First-principles data

Q: What does DFT-LDA give for a Se dopant on a S site (Se(S)) (site 1 of 2) in Cs2 Ni3 S4 (P63/mmc, No. 194) (1 in 16)?
A: The calculated max. energy gap near EF is 0.619 eV and the calculated highest occupied to lowest unoccupied eigenvalue gap is 0.619 eV.

Q: What does BEEF-vdW give for trirutile NiTa2O6?
A: The calculated max. energy gap near EF is 1.202 eV and the calculated highest occupied to lowest unoccupied eigenvalue gap is 1.202 eV.